Simulation summary

With LAK on r2SCAN geometries, we obtain for an O atom (bonded to 2 In and 1 Ga; 3.71 Å from the defect) at interstitial H (charge +1; as a hydroxyl; nearest metals Zn at 2.4 Å, In at 2.7 Å, Zn at 2.9 Å, Ga at 3.0 Å and Zn at 3.0 Å) in a-InGaZnO4 model prepared by cooling at 3 K/ps (remark: such values missed their lab check; a learned potential made the glass; includes a lasting rearrangement of the glass) a C_Q(¹⁷O) of 4.58 MHz.